Simulation summary

Task: estimate the r²SCAN + Landauer transport result for C at the Σ3 (111)[1-10] STGB in bcc Mo (interstitial segregant, 1.45 atoms/nm² of boundary) (remark: this method missed its lab check on pure metals' clean boundaries; may not be converged).
Answer: change in specific resistance relative to the clean grain boundary 0.055 fΩ m², specific resistance (resistance × area) 0.842 fΩ m², average electron reflection coefficient 50.5 % and Landauer conductance per unit area 0.5995 ×10¹⁵ S/m²